Simulation summary

According to HSE06, Mn(Sb) in hexagonal Sc4SbS3 (P63/mmc) (substitution level 1/6) (remark: doubtful) has a substitution energy of 2.43 eV.
According to HSE06, N(P) (site 1 of 8) in rhombohedral Ga3Al3B2P8 (R3m) (substitution level 1/24) (remark: doubtful: it includes the strain energy of another functional's geometry) has a substitution energy of 0.21 eV.
According to MACE-MPA-0 (machine-learned potential), Ni(Co) in cubic ZrIrCo4 (F-43m) (substitution level 1/16) has a substitution energy of -0.13 eV.
At the HSE06 level, Y substituting for Ti (12-fold site) in Ti5Se4 (I4/m) (1 in 15) shows a substitution energy of 1.62 eV.